1. C replacing Si near the SiO2/4H-SiC interfaces on both polar faces (model 3), interface 2: SiO2 on C-face 4H-SiC(000-1), depth in SiC: 1.6 Å, nearest neighbors of site: 4 C: r²SCAN (remark: one site in one model; shallow levels aren't counted) stable net charge throughout the forbidden gap of the 4H polytype of SiC 0.00 e
2. Al2O3/4H-SiC(0001) interface with one nearby Si atom replaced by C, z = 5.9 Å on the 4H-SiC side of interface 1 (Si-face (0001) 4H-SiC against Al2O3), bonded to 4 C atoms: HISS (remark: one site in one model; shallow levels aren't counted) stable net charge throughout the forbidden gap of the 4H polytype of SiC 0.00 e